Computed values

| Formula | Case | Method | Remark | Result |
|---|---|---|---|---|
| isolated neutral Ar–In diatomic system | lowest potential curve found, separated-atom asymptote set to zero | scalar-relativistic MP2 | not checked against measurements | interaction energy at a separation of 0.7 Å 557.0 eV; interaction energy at a separation of 0.8 Å 336.8 eV; interaction energy at a separation of 0.9 Å 213.5 eV; interaction energy at a separation of 1 Å 141.3 eV; interaction energy at a separation of 1.1 Å 96.34 eV; interaction energy at a separation of 1.2 Å 66.61 eV |
| isolated neutral Ba–Au diatomic system | lowest potential curve found, separated-atom asymptote set to zero | scalar-relativistic ωB97M-V | not checked against measurements | interaction energy at a separation of 0.4 Å 9198.9 eV; interaction energy at a separation of 0.45 Å 6442.4 eV; interaction energy at a separation of 0.5 Å 4666.5 eV; interaction energy at a separation of 0.6 Å 2597.0 eV; interaction energy at a separation of 0.7 Å 1499.4 eV; interaction energy at a separation of 0.8 Å 908.4 eV |
| an isolated pair of neutral K and Rb atoms | lowest electronic state found, relative to the separate atoms | scalar-relativistic CCSD(T) | not checked against measurements | interaction energy at a separation of 0.4 Å 2528.0 eV; interaction energy at a separation of 0.45 Å 1794.2 eV; interaction energy at a separation of 0.5 Å 1304.8 eV; interaction energy at a separation of 0.6 Å 752.9 eV; interaction energy at a separation of 0.7 Å 475.8 eV; interaction energy at a separation of 0.8 Å 316.0 eV |
| isolated neutral S–Rh diatomic system | lowest potential curve found, separated-atom asymptote set to zero | scalar-relativistic PBE0 | not checked against measurements | interaction energy at a separation of 0.25 Å 7770.5 eV; interaction energy at a separation of 0.3 Å 5139.2 eV; interaction energy at a separation of 0.35 Å 3576.8 eV; interaction energy at a separation of 0.4 Å 2505.1 eV; interaction energy at a separation of 0.45 Å 1788.9 eV; interaction energy at a separation of 0.5 Å 1312.0 eV |
| isolated neutral Pd–Ba diatomic system | lowest potential curve found, separated-atom asymptote set to zero | scalar-relativistic PBE0 | not checked against measurements | interaction energy at a separation of 0.35 Å 9328.7 eV; interaction energy at a separation of 0.4 Å 6485.1 eV; interaction energy at a separation of 0.45 Å 4687.2 eV; interaction energy at a separation of 0.5 Å 3464.2 eV; interaction energy at a separation of 0.6 Å 1944.3 eV; interaction energy at a separation of 0.7 Å 1128.1 eV |
| isolated neutral V–Re diatomic system | lowest potential curve found, separated-atom asymptote set to zero | scalar-relativistic LDA | not checked against measurements; lacks spin-orbit coupling, which matters here | interaction energy at a separation of 1 Å 118.3 eV; interaction energy at a separation of 1.1 Å 66.25 eV; interaction energy at a separation of 1.2 Å 34.93 eV; interaction energy at a separation of 1.3 Å 16.08 eV; interaction energy at a separation of 1.4 Å 5.013 eV; interaction energy at a separation of 1.5 Å -1.215 eV |
| isolated neutral B–Te diatomic system | lowest potential curve found, separated-atom asymptote set to zero | scalar-relativistic ωB97M-V | not checked against measurements | interaction energy at a separation of 0.15 Å 8597.4 eV; interaction energy at a separation of 0.2 Å 5050.1 eV; interaction energy at a separation of 0.25 Å 3165.2 eV; interaction energy at a separation of 0.3 Å 2084.5 eV; interaction energy at a separation of 0.35 Å 1442.7 eV; interaction energy at a separation of 0.4 Å 1041.8 eV |
| isolated neutral I–Tl diatomic system | lowest potential curve found, separated-atom asymptote set to zero | scalar-relativistic CCSD(T) | not checked against measurements | interaction energy at a separation of 0.45 Å 6415.4 eV; interaction energy at a separation of 0.5 Å 4670.5 eV; interaction energy at a separation of 0.6 Å 2636.7 eV; interaction energy at a separation of 0.7 Å 1538.7 eV; interaction energy at a separation of 0.8 Å 939.6 eV; interaction energy at a separation of 0.9 Å 594.5 eV |
| isolated neutral Li–Ni diatomic system | lowest potential curve found, separated-atom asymptote set to zero | scalar-relativistic PBE0 | not checked against measurements | interaction energy at a separation of 0.07 Å 10358.6 eV; interaction energy at a separation of 0.1 Å 6077.9 eV; interaction energy at a separation of 0.125 Å 4253.6 eV; interaction energy at a separation of 0.15 Å 3117.0 eV; interaction energy at a separation of 0.2 Å 1802.8 eV; interaction energy at a separation of 0.25 Å 1107.2 eV |
| isolated neutral Cr–Br diatomic system | lowest potential curve found, separated-atom asymptote set to zero | scalar-relativistic LDA | not checked against measurements | interaction energy at a separation of 0.25 Å 8836.2 eV; interaction energy at a separation of 0.3 Å 5780.3 eV; interaction energy at a separation of 0.35 Å 3989.5 eV; interaction energy at a separation of 0.4 Å 2709.8 eV; interaction energy at a separation of 0.45 Å 1895.3 eV; interaction energy at a separation of 0.5 Å 1370.2 eV |
| isolated neutral Y–Te diatomic system | lowest potential curve found, separated-atom asymptote set to zero | scalar-relativistic LDA | not checked against measurements | interaction energy at a separation of 0.8 Å 601.0 eV; interaction energy at a separation of 0.9 Å 377.1 eV; interaction energy at a separation of 1 Å 247.2 eV; interaction energy at a separation of 1.1 Å 166.8 eV; interaction energy at a separation of 1.2 Å 113.5 eV; interaction energy at a separation of 1.3 Å 77.23 eV |
| isolated neutral Ca–Kr diatomic system | lowest potential curve found, separated-atom asymptote set to zero | scalar-relativistic LDA | not checked against measurements | interaction energy at a separation of 0.25 Å 7842.6 eV; interaction energy at a separation of 0.3 Å 5122.1 eV; interaction energy at a separation of 0.35 Å 3549.3 eV; interaction energy at a separation of 0.4 Å 2538.4 eV; interaction energy at a separation of 0.45 Å 1791.9 eV; interaction energy at a separation of 0.5 Å 1297.6 eV |
| isolated neutral Ar–Sb diatomic system | lowest potential curve found, separated-atom asymptote set to zero | scalar-relativistic MP2 | not checked against measurements | interaction energy at a separation of 1.5 Å 25.63 eV; interaction energy at a separation of 1.6 Å 17.82 eV; interaction energy at a separation of 1.8 Å 8.952 eV; interaction energy at a separation of 2 Å 4.902 eV; interaction energy at a separation of 2.2 Å 3.061 eV; interaction energy at a separation of 2.4 Å 2.100 eV |
| an isolated pair of neutral P and Ga atoms | lowest electronic state found, relative to the separate atoms | scalar-relativistic Hartree-Fock | not checked against measurements | interaction energy at a separation of 0.2 Å 8835.3 eV; interaction energy at a separation of 0.25 Å 5525.3 eV; interaction energy at a separation of 0.3 Å 3598.0 eV; interaction energy at a separation of 0.35 Å 2418.3 eV; interaction energy at a separation of 0.4 Å 1690.0 eV; interaction energy at a separation of 0.45 Å 1226.2 eV |
| isolated neutral Lu–Hf diatomic system | lowest potential curve found, separated-atom asymptote set to zero | scalar-relativistic r²SCAN | not checked against measurements | interaction energy at a separation of 0.4 Å 9729.9 eV; interaction energy at a separation of 0.45 Å 6736.5 eV; interaction energy at a separation of 0.5 Å 4774.1 eV; interaction energy at a separation of 0.6 Å 2446.8 eV; interaction energy at a separation of 0.7 Å 1308.9 eV; interaction energy at a separation of 0.8 Å 736.5 eV |
| isolated neutral S–Hg diatomic system | lowest potential curve found, separated-atom asymptote set to zero | scalar-relativistic Hartree-Fock | not checked against measurements | interaction energy at a separation of 0.7 Å 617.6 eV; interaction energy at a separation of 0.8 Å 374.5 eV; interaction energy at a separation of 0.9 Å 229.1 eV; interaction energy at a separation of 1 Å 143.3 eV; interaction energy at a separation of 1.1 Å 91.84 eV; interaction energy at a separation of 1.2 Å 59.95 eV |
| isolated neutral Cl–Hf diatomic system | lowest potential curve found, separated-atom asymptote set to zero | scalar-relativistic PBE0 | not checked against measurements; lacks spin-orbit coupling, which matters here | interaction energy at a separation of 1 Å 129.6 eV; interaction energy at a separation of 1.1 Å 83.86 eV; interaction energy at a separation of 1.2 Å 54.93 eV; interaction energy at a separation of 1.3 Å 34.80 eV; interaction energy at a separation of 1.4 Å 21.36 eV; interaction energy at a separation of 1.5 Å 12.23 eV |
| an isolated pair of neutral Cl and Zr atoms | lowest electronic state found, relative to the separate atoms | scalar-relativistic ωB97M-V | not checked against measurements | interaction energy at a separation of 1.2 Å 52.60 eV; interaction energy at a separation of 1.3 Å 33.98 eV; interaction energy at a separation of 1.4 Å 21.02 eV; interaction energy at a separation of 1.5 Å 12.22 eV; interaction energy at a separation of 1.6 Å 6.171 eV; interaction energy at a separation of 1.8 Å -0.762 eV |
| an isolated pair of neutral Na and Al atoms | lowest electronic state found, relative to the separate atoms | scalar-relativistic r²SCAN | not checked against measurements | interaction energy at a separation of 1.4 Å 8.855 eV; interaction energy at a separation of 1.5 Å 6.637 eV; interaction energy at a separation of 1.6 Å 5.002 eV; interaction energy at a separation of 1.8 Å 2.793 eV; interaction energy at a separation of 2 Å 1.446 eV; interaction energy at a separation of 2.2 Å 0.397 eV |
| isolated neutral Cr–Ru diatomic system | lowest potential curve found, separated-atom asymptote set to zero | scalar-relativistic MP2 | not checked against measurements | interaction energy at a separation of 0.3 Å 7038.8 eV; interaction energy at a separation of 0.35 Å 4704.2 eV; interaction energy at a separation of 0.4 Å 3280.7 eV; interaction energy at a separation of 0.45 Å 2353.1 eV; interaction energy at a separation of 0.5 Å 1726.7 eV; interaction energy at a separation of 0.6 Å 972.0 eV |
| an isolated pair of neutral Cr and Ta atoms | lowest electronic state found, relative to the separate atoms | scalar-relativistic MP2 | not checked against measurements; lacks spin-orbit coupling, which matters here; less sure, as one determinant describes the pair poorly | interaction energy at a separation of 1.8 Å -0.383 eV; interaction energy at a separation of 2 Å 0.042 eV |
| isolated neutral Be–La diatomic system | lowest potential curve found, separated-atom asymptote set to zero | scalar-relativistic ωB97M-V | not checked against measurements | interaction energy at a separation of 0.4 Å 903.2 eV; interaction energy at a separation of 0.45 Å 672.1 eV; interaction energy at a separation of 0.5 Å 507.3 eV; interaction energy at a separation of 0.6 Å 296.8 eV; interaction energy at a separation of 0.7 Å 181.5 eV; interaction energy at a separation of 0.8 Å 116.9 eV |
| isolated neutral Si–Zr diatomic system | lowest potential curve found, separated-atom asymptote set to zero | scalar-relativistic r²SCAN | not checked against measurements; r2SCAN's free Zr atom has a configuration that isn't the lowest in CCSD(T) | interaction energy at a separation of 1.5 Å 11.21 eV; interaction energy at a separation of 1.6 Å 6.410 eV; interaction energy at a separation of 1.8 Å 0.682 eV; interaction energy at a separation of 2 Å -1.780 eV; interaction energy at a separation of 2.2 Å -2.556 eV |
| isolated neutral Co–Co atom pair | lowest potential curve found, separated-atom asymptote set to zero | scalar-relativistic MP2 | not checked against measurements | interaction energy at a separation of 0.25 Å 7823.4 eV; interaction energy at a separation of 0.3 Å 5052.7 eV; interaction energy at a separation of 0.35 Å 3443.0 eV; interaction energy at a separation of 0.4 Å 2423.0 eV; interaction energy at a separation of 0.45 Å 1659.0 eV; interaction energy at a separation of 0.5 Å 1153.1 eV |
| an isolated pair of neutral Si and Tc atoms | lowest electronic state found, relative to the separate atoms | scalar-relativistic CCSD(T) | not checked against measurements | interaction energy at a separation of 1.8 Å -1.290 eV; interaction energy at a separation of 2 Å -2.843 eV |
| isolated neutral Be–Cd diatomic system | lowest potential curve found, separated-atom asymptote set to zero | scalar-relativistic LDA | not checked against measurements | interaction energy at a separation of 2.6 Å -0.330 eV |
| an isolated pair of neutral Fe and Ni atoms | lowest electronic state found, relative to the separate atoms | scalar-relativistic r²SCAN | not checked against measurements | interaction energy at a separation of 2 Å -1.902 eV |
| an isolated pair of neutral Ne and Sc atoms | lowest electronic state found, relative to the separate atoms | scalar-relativistic PBE0 | not checked against measurements | interaction energy at a separation of 2.6 Å 0.202 eV; interaction energy at a separation of 2.8 Å 0.134 eV; interaction energy at a separation of 3 Å 0.084 eV; interaction energy at a separation of 3.25 Å 0.043 eV |
| an isolated pair of neutral Be and S atoms | lowest electronic state found, relative to the separate atoms | scalar-relativistic CCSD(T) | not checked against measurements | interaction energy at a separation of 0.1 Å 4971.9 eV; interaction energy at a separation of 0.125 Å 3501.1 eV; interaction energy at a separation of 0.15 Å 2594.2 eV; interaction energy at a separation of 0.2 Å 1586.0 eV; interaction energy at a separation of 0.25 Å 1057.3 eV; interaction energy at a separation of 0.3 Å 732.1 eV |
| isolated neutral Y–Sn diatomic system | lowest potential curve found, separated-atom asymptote set to zero | scalar-relativistic ωB97M-V | not checked against measurements | interaction energy at a separation of 2.2 Å 0.848 eV; interaction energy at a separation of 2.4 Å -0.538 eV; interaction energy at a separation of 2.6 Å -1.402 eV |
| isolated neutral He–B diatomic system | lowest potential curve found, separated-atom asymptote set to zero | scalar-relativistic MP2 | not checked against measurements | interaction energy at a separation of 1.2 Å 2.290 eV; interaction energy at a separation of 1.3 Å 1.824 eV; interaction energy at a separation of 1.4 Å 1.457 eV; interaction energy at a separation of 1.5 Å 1.153 eV; interaction energy at a separation of 1.6 Å 0.901 eV; interaction energy at a separation of 1.8 Å 0.526 eV |
| an isolated pair of neutral Be and P atoms | lowest electronic state found, relative to the separate atoms | scalar-relativistic PBE0 | not checked against measurements | interaction energy at a separation of 0.7 Å 71.01 eV; interaction energy at a separation of 0.8 Å 46.95 eV; interaction energy at a separation of 0.9 Å 32.22 eV; interaction energy at a separation of 1 Å 22.20 eV; interaction energy at a separation of 1.1 Å 14.85 eV; interaction energy at a separation of 1.2 Å 9.464 eV |